Calculated properties

| formula | symmetry | case | method | shortest Au–Se separation, defect charge +3 [Å] | shortest Au–Se separation, defect charge +1 [Å] | shortest Au–Se separation, defect charge -1 [Å] |
|---|---|---|---|---|---|---|
| diarsenic triselenide (As₂Se₃) | C2/m | gold at an interstitial site (Auᵢ) | HSE06 hybrid DFT | 2.43 | 2.42 | 2.47 |